DFT results

intermetallic GdCu, (110)-oriented film, roughly 12 angstroms thick | PBEsol | average DOS within approximately ±0.2 eV of the Fermi level: 1.101 states/eV per atom | DOS spin polarization near E_F: -12.75 % | largest local spin magnetic moment μ_spin: 7.018 μB